theta-CuGa2 (P4/mmm), +4.5% biaxial strain in the (001) plane by LDA (remark: without LO-TO splitting) -> maximum zone-center phonon frequency (no LO-TO splitting) 246 1/cm